| compound | system | functional | remark | result |
|---|---|---|---|---|
| H-precovered 4H-SiC(0001) surface with bilayer steps, bare only where the reaction needs open sites | reaction H(g) + Cl* → HCl(g) (abstraction by a radical) at a surface C atom at a step's edge, H* on an C next to the site, 2.62 nm² cell | r2SCAN+rVV10 | - | transition-state interatomic distance of the H–Cl bond made in the reaction 2.00 angstrom; TS bond length of the C–Cl bond that is cleaved 1.89 angstrom; lower bound on the magnitude of the imaginary frequency at the transition state 340 cm^-1 |
| amorphous 1:3:2 indium-gallium-zinc oxide | O atom (bonded to 1 In, 2 Ga and 1 Zn; to 1 In, 1 Ga and 1 Zn without the defect; 3.87 Å from the defect) at interstitial H (charge -1; as a hydroxyl; nearest metals Ga at 2.3 Å, Zn at 2.6 Å, Ga at 2.7 Å, Zn at 2.9 Å and Zn at 3.3 Å) | DFT (r2SCAN) | such values missed their lab check; a learned potential made the glass; metals trap two of the electrons, and in HSE06 such forms are almost never as stable as charge +1 | C_Q(¹⁷O) 2.63 MHz; asymmetry parameter η of the electric field gradient tensor 0.81 |
| organosilicate glass (SiCOH) with CH3/Si = 2/3 (Si$_{27}$C$_{18}$O$_{45}$H$_{54}$ model) | reaction Si-O + H2O → Si-OH + H-O of one molecule with one Si-O bond, one bond selected for low E$_{TS}$, r = 1.61 Å, CN(attacked Si) = 4 O, CN(leaving O) = 2 Si, θ(Si–O–Si) = 133° | PBE0-D3(BJ) on r2SCAN+rVV10 geometries | the same calculation in r2SCAN+rVV10 missed its lab check on reaction energies; the glass is a bond-switching model | reaction energy relative to the gas-phase molecule and the pristine glass (negative = exothermic) -0.10 eV |
| V_O + SH complex near the a-Al$_{2}$O$_{3}$/a-InGaZnO$_{4}$ interface | 0.6 Å deep in a-Al$_{2}$O$_{3}$, measured from interface 1 | hybrid DFT (HSE06) | one site in one model; a lower structure may be missing; the passivant doesn't stay bonded at the defect; includes a wider rearrangement of the stack; not checked against measurements | E$_{bind}$ relative to a free SH radical (Fermi energy at the CBM of amorphous InGaZnO$_{4}$, positive for exothermic binding) 0.98 eV |
| aqueous conversion of [Ta(OH)3(H2O)3]²⁺ (distorted octahedral, singlet) to [Ta(OH)3(H2O)4]²⁺ (pentagonal bipyramidal, singlet) | mass-balanced with liquid-phase water | PBE0-D3(BJ)/SMD//B3LYP-D4 with no outer waters | not checked against measurements | change in standard Gibbs free energy at 25 °C 18.8 kJ/mol |
| (10$\bar{1}$4) surface of NiCl$_{2}$ | reaction Ni* + Cl* + C2H6(g) → Ni(C2H5)* + HCl(g) at a top Ni atom (originally bonded to 5 Cl), simulation cell with a 1.44 nm² cross-section parallel to the surface | r2SCAN+rVV10 | not checked against measurements; another spin state is close in energy | reaction energy for uptake of the ligand 2.47 eV |
| gaseous [GaBr3]2 | name: gallium tribromide dimer | binary-encounter-Bethe (BEB) theory on Hartree-Fock orbitals with an ωB97M-V threshold | not checked against measurements | σ$_{ion}$ (total, electron impact, 12 eV) 0.374 Å²; σ$_{ion}$ (total, electron impact, 15 eV) 4.13 Å²; σ$_{ion}$ (total, electron impact, 20 eV) 11.1 Å²; σ$_{ion}$ (total, electron impact, 30 eV) 19.4 Å²; σ$_{ion}$ (total, electron impact, 50 eV) 25.5 Å²; σ$_{ion}$ (total, electron impact, 70 eV) 26.3 Å² |
| the reaction CH2CH* + O* → C2H2* + OH* on Pt(111) | - | RPBE//rev-vdW-DF2 | - | transition-state energy relative to the separately adsorbed reactants 1.23 eV |